[r2SCAN] a-In-Ga-O (cation ratio In:Ga = 1:5), Ga atom (bonded to 5 O; 3.71 Å from the defect) at an O vacancy (charge +2; the missing O was bonded to 1 In and 2 Ga; nearest metals Ga at 2.5 Å, In at 2.7 Å, In at 3.4 Å, Ga at 3.6 Å and Ga at 3.7 Å) (remark: not checked against measurements; a learned potential made the glass; includes a lasting rearrangement of the glass; without the cell's charged background, about 0.2 eV higher per unit of positive charge; with the core hole its sign may differ): initial-state Ga 1s core-level binding energy shift relative to the Ga average in the defect-free film = 0.07 eV, initial-state Ga 1s core-level shift (CLS) from the same atom's binding energy in the pristine structure = -0.41 eV
[r2SCAN] amorphous Ga2O3, Ga atom (bonded to 4 O; to 5 O without the defect; 2.20 Å from the defect) at an O vacancy holding two H (charge +2; as one H on metal and a hydroxyl; the missing O was bonded to 3 Ga; nearest metals Ga at 1.8 Å, Ga at 1.8 Å, Ga at 2.3 Å, Ga at 2.9 Å and Ga at 3.3 Å) (remark: not checked against measurements; a learned potential made the glass; without the cell's charged background, about 0.2 eV higher per unit of positive charge; with the core hole its sign may differ): initial-state Ga 1s core-level binding energy shift relative to the Ga average in the defect-free film = 0.19 eV, initial-state Ga 1s core-level shift (CLS) from the same atom's binding energy in the pristine structure = 0.32 eV
[r2SCAN] amorphous In-Ga-Zn-O (In:Ga:Zn = 1:4:1), Ga atom (bonded to 5 O; 3.37 Å from the defect) at an O vacancy holding one H (charge +1; as H on metal; the missing O was bonded to 1 In, 2 Ga and 1 Zn; nearest metals Ga at 1.8 Å, In at 2.3 Å, Ga at 2.8 Å, Zn at 2.9 Å and Zn at 3.2 Å) (remark: not checked against measurements; a learned potential made the glass; without the cell's charged background, about 0.2 eV higher per unit of positive charge; with the core hole its sign may differ): initial-state Ga 1s core-level binding energy shift relative to the Ga average in the defect-free film = 0.17 eV, initial-state Ga 1s core-level shift (CLS) from the same atom's binding energy in the pristine structure = 0.23 eV
[r2SCAN] amorphous Ga-Zn oxide (Ga:Zn = 5:1), Ga atom (bonded to 5 O; 3.80 Å from the defect) at interstitial H (charge +1; as a hydroxyl; nearest metals Ga at 2.4 Å, Ga at 2.4 Å, Ga at 2.8 Å, Ga at 3.0 Å and Ga at 3.1 Å) (remark: not checked against measurements; a learned potential made the glass; without the cell's charged background, about 0.2 eV higher per unit of positive charge; with the core hole its sign may differ): initial-state Ga 1s core-level binding energy shift relative to the Ga average in the defect-free film = 0.33 eV, initial-state Ga 1s core-level shift (CLS) from the same atom's binding energy in the pristine structure = 0.01 eV
[r2SCAN] amorphous In-Ga-Zn-O (In:Ga:Zn = 1:2:1), Ga atom (bonded to 4 O; 3.09 Å from the defect) at interstitial H (charge +1; as a hydroxyl; nearest metals Ga at 2.5 Å, Zn at 2.5 Å, Zn at 2.6 Å, In at 2.8 Å and Ga at 3.0 Å) (remark: not checked against measurements; a learned potential made the glass; without the cell's charged background, about 0.2 eV higher per unit of positive charge; with the core hole its sign may differ): initial-state Ga 1s core-level binding energy shift relative to the Ga average in the defect-free film = 0.29 eV, initial-state Ga 1s core-level shift (CLS) from the same atom's binding energy in the pristine structure = -0.07 eV
[r2SCAN] melt-quenched amorphous InGaZnO4 (quench rate 3 K/ps), Ga atom (bonded to 5 O; to 4 O without the defect; 3.65 Å from the defect) at an O vacancy with one H 3.7 Å away (charge -1; as H on metal; the missing O was bonded to 1 In, 1 Ga and 2 Zn; the metals nearest to the vacant site are Ga at 1.2 Å, Ga at 1.7 Å, Ga at 2.8 Å, Zn at 3.0 Å and In at 3.3 Å) (remark: not checked against measurements; a learned potential made the glass; it may ionize in a larger cell; metals trap two of the electrons, and in HSE06 such forms are almost never as stable as charge +1; without the cell's charged background, about 0.2 eV higher per unit of positive charge; with the core hole its sign may differ): initial-state Ga 1s core-level binding energy shift relative to the Ga average in the defect-free film = 0.12 eV, initial-state Ga 1s core-level shift (CLS) from the same atom's binding energy in the pristine structure = 0.02 eV
[r2SCAN] amorphous In-Ga-Zn oxide (In:Ga:Zn = 2:3:1), Ga atom (bonded to 5 O; 3.98 Å from the defect) at interstitial H (charge -1; as H on metal; nearest metals Ga at 1.7 Å, Zn at 1.8 Å, Ga at 2.7 Å, Ga at 3.1 Å and In at 3.2 Å) (remark: not checked against measurements; a learned potential made the glass; usually not the lowest form at this charge; without the cell's charged background, about 0.2 eV higher per unit of positive charge; with the core hole its sign may differ): initial-state Ga 1s core-level binding energy shift relative to the Ga average in the defect-free film = -0.44 eV, initial-state Ga 1s core-level shift (CLS) from the same atom's binding energy in the pristine structure = 0.05 eV
[r2SCAN] a-In-Ga-O (cation ratio In:Ga = 1:2), Ga atom (bonded to 4 O; 2.73 Å from the defect) at interstitial H (charge -1; as a hydroxyl; nearest metals Ga at 2.4 Å, Ga at 2.6 Å, In at 2.6 Å, Ga at 2.7 Å and In at 3.0 Å) (remark: not checked against measurements; a learned potential made the glass; metals trap two of the electrons, and in HSE06 such forms are almost never as stable as charge +1; without the cell's charged background, about 0.2 eV higher per unit of positive charge; with the core hole its sign may differ): initial-state Ga 1s core-level binding energy shift relative to the Ga average in the defect-free film = 0.03 eV, initial-state Ga 1s core-level shift (CLS) from the same atom's binding energy in the pristine structure = -0.14 eV
[r2SCAN] amorphous In-Ga oxide (In:Ga = 2:1), Ga atom (with a share of the trapped electrons; neighbours O at 1.80, 1.85 and 1.86 Å; nearest metal In at 2.63 Å; 3.66 Å from the defect) at interstitial H (charge -1; as a hydroxyl; nearest metals In at 2.6 Å, In at 2.6 Å, In at 2.6 Å, Ga at 2.8 Å and In at 2.9 Å) (remark: not checked against measurements; a learned potential made the glass; it may ionize in a larger cell; metals trap two of the electrons, and in HSE06 such forms are almost never as stable as charge +1; without the cell's charged background, about 0.2 eV higher per unit of positive charge; with the core hole its sign may differ): initial-state Ga 1s core-level binding energy shift relative to the Ga average in the defect-free film = -0.04 eV, initial-state Ga 1s core-level shift (CLS) from the same atom's binding energy in the pristine structure = 0.10 eV
[r2SCAN] a-Ga-Zn-O (cation ratio Ga:Zn = 1:2), Ga atom (bonded to 5 O; 3.10 Å from the defect) at an O vacancy (charge 0; the missing O was bonded to 3 Ga and 1 Zn; nearest metals Ga at 1.6 Å, Ga at 1.7 Å, Ga at 2.1 Å, Zn at 2.4 Å and Ga at 3.1 Å) (remark: not checked against measurements; a learned potential made the glass; with the core hole its sign may differ): initial-state Ga 1s core-level binding energy shift relative to the Ga average in the defect-free film = -0.03 eV, initial-state Ga 1s core-level shift (CLS) from the same atom's binding energy in the pristine structure = -0.06 eV
[r2SCAN] amorphous In-Ga-Zn-O (In:Ga:Zn = 3:2:1), Ga atom (with a share of the trapped electrons; neighbours O at 1.84, 1.93 and 2.01 Å; nearest metal Zn at 2.39 Å; 1.67 Å from the defect) at an O vacancy with one H 3.5 Å away (charge -1; as H on metal; the missing O was bonded to 1 Ga and 3 Zn; the metals nearest to the vacant site are Zn at 1.5 Å, Ga at 1.7 Å, Zn at 2.0 Å, In at 3.3 Å and Ga at 3.5 Å) (remark: not checked against measurements; a learned potential made the glass; metals trap two of the electrons, and in HSE06 such forms are almost never as stable as charge +1; without the cell's charged background, about 0.2 eV higher per unit of positive charge; with the core hole its sign may differ): initial-state Ga 1s core-level binding energy shift relative to the Ga average in the defect-free film = 0.12 eV, initial-state Ga 1s core-level shift (CLS) from the same atom's binding energy in the pristine structure = 0.14 eV
[r2SCAN] a-Ga-Zn-O (cation ratio Ga:Zn = 1:1), Ga atom (bonded to 5 O; 2.96 Å from the defect) at interstitial H (charge -1; as a hydroxyl; nearest metals Zn at 2.2 Å, Zn at 2.5 Å, Ga at 2.7 Å, Ga at 2.8 Å and Ga at 3.0 Å) (remark: not checked against measurements; a learned potential made the glass; metals trap two of the electrons; without the cell's charged background, about 0.2 eV higher per unit of positive charge; with the core hole its sign may differ): initial-state Ga 1s core-level binding energy shift relative to the Ga average in the defect-free film = 0.10 eV, initial-state Ga 1s core-level shift (CLS) from the same atom's binding energy in the pristine structure = -0.07 eV